[r²SCAN+rVV10] one Bi atom on free-standing graphene with a trivacancy, at the relaxed adatom position (remark: the spin state depends on the k-mesh): μ_Bi (Hirshfeld) = 0.01 μB, total magnetization = 1 μB
[r²SCAN+rVV10] Bi adatom on a free-standing 1T-HfSe₂ monolayer with a nearest-neighbour Se divacancy across the layer, one vacancy in the top and one in the bottom face, at the transition state for crossing the sheet (remark: the spin state depends on the k-mesh): μ_Bi (Hirshfeld) = 0.00 μB, total magnetization = 1 μB